DFT results

Compound  Space group  Case  Method  Result
half-Heusler SnCoTa  -  temp. 600 K  r2SCAN  phonon frequency below which 50% of the heat is carried for a grain size of 100 nm 101 1/cm; phonon frequency below which 90% of the heat is carried for a grain size of 100 nm 169 1/cm
PdNi2F6  P-31m  -  r2SCAN+U  mean on-site interatomic force constant (IFC) for Ni 246 N/m; mean on-site interatomic force constant (IFC) for Pd 207 N/m; mean on-site interatomic force constant (IFC) for F 122 N/m